Computed values

crystal  symmetry  functional  result
K2 O7 Pb2 Ti2  P$\bar{3}$, no. 147  r2SCAN shifted to the HSE06 gap  ordinary-ray index of refraction at a wavelength of 589 nm 2.03; n$_{c}$(589 nm) 1.92
Rb2AgCrCl6  Fm-3m  r2SCAN+U+rVV10  V$_{zz}$(Rb) 0.00 ×10²¹ V/m²; V$_{zz}$(Ag) 0.017 ×10²¹ V/m²; electric field gradient asymmetry η at the silver nucleus 0.00; V$_{zz}$(Cr) 0.00 ×10²¹ V/m²; V$_{zz}$(Cl) 14.4 ×10²¹ V/m²; electric field gradient asymmetry η at the chlorine nucleus 0.00
Ge1 Np1 O5 Rb1  C2/c, no. 15  r2SCAN  total magnetic moment per atom 0.00 μB/atom
La1 Mo1 N3  C2/c, no. 15  r2SCAN  bulk elastic modulus 90 GPa